{"compound": "Cl2 Pt1 S1", "space_group": "P1̄, no. 2", "system": "biaxially strained by +2.4% in the (100) plane", "method": "vdW-DF-C09", "ΔE vs. the undeformed cell [meV/atom]": 3.169, "average in-plane normal stress (+ tensile, − compressive) [GPa]": 0.976}
{"compound": "K2Pt4SeS5", "space_group": "Cm", "method": "PET-OMat-S (machine-learned potential)", "bulk modulus B [GPa]": 32}
{"compound": "RuPd2Pt6", "space_group": "Immm", "method": "AM05", "remark": "doubtful: it includes the strain energy of another functional's geometry", "ΔEf [eV per atom]": 0.03}
{"compound": "Zr2Sn", "space_group": "Pnma", "method": "PET-MAD-S 1.6 (machine-learned potential)", "bulk modulus B [GPa]": 105}
{"compound": "Co1 Pd1", "space_group": "R3̄m, no. 166", "system": "9 GPa", "method": "MN15-L", "mean density of states in a window of roughly ±0.2 eV centred on EF [states/eV per atom]": 0.855, "average Fermi velocity [10⁵ m/s]": 4.272, "spin polarisation of the electronic states near the Fermi level [%]": -74.98, "maximum atom-resolved spin moment [Bohr magnetons]": 2.174, "experiment": "Co1 Pd1 (phase not stated) at ambient pressure: ordered moment = 2 μB (for Co, neutron diffraction)"}
{"compound": "Mg1 Mn4 S3 Se2", "space_group": "R3m, no. 160", "method": "HSE", "remark": "not the ground state", "maximum atom-resolved spin moment [Bohr magnetons]": 4.603}
{"compound": "akimotoite (MgSiO₃)", "system": "-3% [11̄00] uniaxial strain", "method": "rigid-ion Morse (force field)", "ΔE vs. the undeformed cell [meV/atom]": 6.430, "uniaxial tensile stress (negative in compression) [GPa]": -7.874}
{"compound": "Cu8 W1", "space_group": "I4/mmm, no. 139", "system": "same cell size and shape as WNi₈", "method": "r²SCAN", "mean density of states in a window of roughly ±0.2 eV centred on EF [states/eV per atom]": 0.547, "isotropic shear modulus μ (Hill approximation) [GPa]": 68.32, "Hill Young's modulus EH [GPa]": 189.6, "single-crystal elastic constant C11 [GPa]": 418.0, "single-crystal elastic constant C12 [GPa]": 152.6, "single-crystal elastic constant C13 [GPa]": 266.1}
{"compound": "BaSrRhGe", "space_group": "R3m", "method": "PBEsol+DMFT", "computed energy band gap [eV]": 0.00}
{"compound": "epsilon-CoSi", "system": "biaxially strained by +1.5% in the (110) plane", "method": "GGA-PBEsol", "computed energy band gap [eV]": 0.00}
{"compound": "Co3 Fe4 Pt1", "space_group": "C2/m, no. 12", "method": "r²SCAN", "remark": "doubtful: it includes the strain energy of another functional's geometry", "ΔEf [eV per atom]": -0.05}
{"compound": "C₆H₆O₇", "space_group": "P2₁2₁2₁, no. 19", "method": "r2SCAN+rVV10", "computed energy band gap [eV]": 4.91}